First-principles data

Calculations on one impact of a neutral 5 eV H atom on free h-BN monolayer in vacuum (incident along the normal, on a line that passes 0.71 Å from B at the top and 0.73 Å from N at the top, slab at 0 K, at the moment of the greatest force on the projectile) with DFT (r2SCAN) (remark: not checked against measurements; one trajectory, not a mean) yield a potential energy (relative to the slab at rest and the projectile far away) of 4.53 eV. With HSE06 on r2SCAN geometries, we obtain for one impact of a neutral 15 eV Ar atom on chlorine-terminated Si0.5Ge0.5 (100) in the 2×1 reconstruction with singly capped dimer atoms (normal incidence, impact parameter 0.53 Å to Cl (2.0 Å above the top) and 1.22 Å to Ge (at the top), slab at 0 K, at the instant of peak force on the projectile) (remark: not checked against measurements; one trajectory, not a mean) a potential energy (relative to the slab at rest and the projectile far away) of 7.60 eV. Calculations on one impact of a neutral 25 eV Ne atom on monoclinic HfO2(-111) after fluorination to a coverage of 18.3 F/nm² (0° incidence, line of flight 1.14 Å from F located 1.0 Å above the top and 1.30 Å from Hf located 0.5 Å under the top, surface temperature 0 K, at the frame of greatest force on the projectile) with PBEsol on r2SCAN geometries (remark: not checked against measurements; one trajectory, not a mean) yield a potential energy (relative to the slab at rest and the projectile far away) of 5.42 eV. With RPBE on r2SCAN geometries, we obtain for one impact of a neutral 25 eV Ar atom on SiO2 α-quartz (0001) with 9.7 geminal Si–OH per nm², following replacement of 6.3 OH per nm² with Cl (0° incidence, line of flight 1.52 Å from Cl located 0.7 Å above the top and 1.33 Å from O located 2.2 Å under the top, surface temperature 0 K, at the frame of greatest force on the projectile) (remark: not checked against measurements; one trajectory, not a mean) a potential energy (relative to the slab at rest and the projectile far away) of 11.19 eV. With DFT (r2SCAN), we obtain for one impact of a neutral 25 eV Xe atom on clean Si(100)-p(2×2) asymmetric-dimer surface after addition of 13.5 F/nm² (along the surface normal, aiming point 0.1 Å from the uppermost Si atom, trajectory missing F 0.8 Å above the top by 1.30 Å and F 0.6 Å above the top by 1.50 Å, 0 K slab, at the instant of maximum force on the projectile) (remark: not checked against measurements; one trajectory, not a mean) a potential energy (relative to the slab at rest and the projectile far away) of 8.97 eV. With PBEsol on r2SCAN geometries, we obtain for one impact of a neutral 25 eV Ar atom on pristine (100) facet of TiN (incident along the normal, aimed at a point 0.1 Å from the highest Ti atom, on a line that passes 0.10 Å from Ti 0.2 Å below the top and 0.10 Å from N 2.2 Å below the top, slab at 0 K, at the moment of the greatest force on the projectile) (remark: not checked against measurements; one trajectory, not a mean) a potential energy (relative to the slab at rest and the projectile far away) of 14.93 eV. With RPBE on r2SCAN geometries, we obtain for one impact of a neutral 50 eV Ar atom on bare W(110) (incident at 75° from the normal, on a line that passes 1.83 Å from W at the top and 1.43 Å from W at the top, slab at 0 K, at the moment of the greatest force on the projectile) (remark: not checked against measurements; one trajectory, not a mean) a potential energy (relative to the slab at rest and the projectile far away) of 4.36 eV. With r2SCAN+rVV10 on r2SCAN geometries, we obtain for one impact of a neutral 35 eV Ar atom on monolayer WSe2 (perpendicular incidence, impact site 0.1 Å from the centre of the largest hollow among the top atoms, path missing one top Se by 1.81 Å and another top Se by 1.94 Å, slab temperature 0 K, at the time of peak projectile force) (remark: not checked against measurements; one trajectory, not a mean) a potential energy (relative to the slab at rest and the projectile far away) of 12.53 eV. With RPBE on r2SCAN geometries, we obtain for one impact of a neutral 35 eV Ar atom on initially bare Cu(111), after adding 9.1 Cl per nm² (incident along the normal, aimed at a point 0.1 Å from the middle of the widest gap between the top atoms, on a line that passes 0.09 Å from Cu 0.5 Å below the top and 1.39 Å from Cu 2.5 Å below the top, slab at 0 K, at the moment of the greatest force on the projectile) (remark: not checked against measurements; one trajectory, not a mean) a potential energy (relative to the slab at rest and the projectile far away) of 24.05 eV. With DFT (r2SCAN), we obtain for one impact of a neutral 25 eV Ar atom on (0001) surface of β-Si3N4 bearing 6.0 Si-H and 6.0 NH per nm² (0° incidence (along the normal), aimed 0.1 Å from the top Si atom, passing an H 1.0 Å above the top at 0.90 Å and an Si 0.1 Å below the top at 0.10 Å, slab temperature 0 K, at the time the force on the projectile peaks) (remark: not checked against measurements; one trajectory, not a mean) a potential energy (relative to the slab at rest and the projectile far away) of 14.63 eV. Calculations on one impact of a neutral 25 eV Kr atom on bare Mo(110) (incident along the normal, aimed at a point 0.1 Å from the highest Mo atom, on a line that passes 0.10 Å from Mo at the top and 1.47 Å from Mo 2.1 Å below the top, slab at 0 K, at the moment of the greatest force on the projectile) with DFT (r2SCAN) (remark: not checked against measurements; one trajectory, not a mean) yield a potential energy (relative to the slab at rest and the projectile far away) of 14.85 eV. With PBEsol on r2SCAN geometries, we obtain for one impact of a neutral 5 eV F atom on clean amorphous InGaZnO4 surface (θ = 0°, aim point 0.1 Å from the topmost In atom, impact parameters 1.69 Å to O at the top and 0.10 Å to In at 1.2 Å below the top, T = 0 K, at peak force on the projectile) (remark: not checked against measurements; one trajectory, not a mean; a learned potential made the glass) a potential energy (relative to the slab at rest and the projectile far away) of 3.11 eV. With r2SCAN+rVV10 on r2SCAN geometries, we obtain for one impact of a neutral 15 eV Ar atom on bare MgO(100) (incident along the normal, aimed at a point 0.1 Å from the highest atom, which is O, on a line that passes 0.09 Å from O at the top and 0.10 Å from Mg 2.1 Å below the top, slab at 0 K, at the moment of the greatest force on the projectile) (remark: not checked against measurements; one trajectory, not a mean) a potential energy (relative to the slab at rest and the projectile far away) of 5.95 eV. Calculations on one impact of a neutral 35 eV Ar atom on GaN(0001), with three Cl for every four top Ga atoms (incident along the normal, on a line that passes 1.42 Å from Cl 1.8 Å above the top and 0.16 Å from Ga 0.1 Å below the top, slab at 0 K, at the moment of the greatest force on the projectile) with r2SCAN+rVV10 on r2SCAN geometries (remark: not checked against measurements; one trajectory, not a mean) yield a potential energy (relative to the slab at rest and the projectile far away) of 14.28 eV.